First-principles data

We ran r2SCAN+rVV10 on a single Ir adatom on the diamond(111)–H surface at full termination, one H per top C site (remark: it has partly or wholly broken a bond of the surface) and found that its adatom–H bond length (shortest) at the most stable site is 1.55 angstrom, its adsorption height at the most stable site, measured from the clean surface's topmost atom is 0.88 angstrom, its atoms-in-molecules (AIM) charge at the lowest-energy site is 0.15 e and its unsigned Hirshfeld spin moment of the adatom in its ground-state adsorption site is 0.90 μB.